Simulation summary

Crystal	Method	Remark	Result
glassy Si0.95Al0.05O1.14N0.56	r2SCAN+rVV10	a learned potential made the glass	density 2.56 g/cm³
glassy Ge10Si37Te53 (at.%)	r2SCAN+rVV10	a learned potential made the glass	harmonic heat capacity (500 K) 0.283 J/(g K); harmonic heat capacity (600 K) 0.286 J/(g K)